Pb₂Re₂O₉(011) surface (P1̄, no. 2) | r2SCAN | E_vac − E_VBM 6.8 eV
YAlSe₂S(121) surface (Pnma, no. 62) | r2SCAN+rVV10 | E_vac − E_VBM 6.1 eV